Q: What does G0W0@ωB97X-D3(BJ)//ωB97X-D3(BJ) give for gaseous SiH3(CH2Ph) (name: (benzyl)silane)?
A: The BE of occupied level 1 (levels counted from the highest, degeneracies grouped) is 8.8 eV, the BE of occupied level 2 (levels counted from the highest, degeneracies grouped) is 9.2 eV, the BE of occupied level 3 (levels counted from the highest, degeneracies grouped) is 11.6 eV, the BE of occupied level 4 (levels counted from the highest, degeneracies grouped) is 12.1 eV, the BE of occupied level 5 (levels counted from the highest, degeneracies grouped) is 12.1 eV and the BE of occupied level 6 (levels counted from the highest, degeneracies grouped) is 12.4 eV.